First-principles data

Calculations on ordered ScSb0.5P0.5 (R-3m, No. 166) with r2SCAN yield a heat of formation of -1.37 eV atom⁻¹.
Calculations on YW7S16 (R3m, No. 160) with HSE06+D3 yield a heat of formation of -0.85 eV atom⁻¹.
Calculations on UNiCuSi2 (I-4m2, No. 119) with r2SCAN yield a heat of formation of -0.55 eV atom⁻¹.
With r2SCAN, we obtain for CaAg7(P2O7)4 (C2, No. 5) a heat of formation of -1.74 eV atom⁻¹.
Calculations on PbDy2Te4 (P2/m, No. 10) with r2SCAN+rVV10 yield a heat of formation of -1.30 eV atom⁻¹.
With r2SCAN, we obtain for RbCaSb (P4/nmm, No. 129) a heat of formation of -1.00 eV atom⁻¹.
With r2SCAN, we obtain for Ta8B11 (Imm2) a heat of formation of -0.80 eV atom⁻¹.
With r2SCAN+rVV10, we obtain for BiIn3Te2 (P3m1, No. 156) a heat of formation of -0.26 eV atom⁻¹.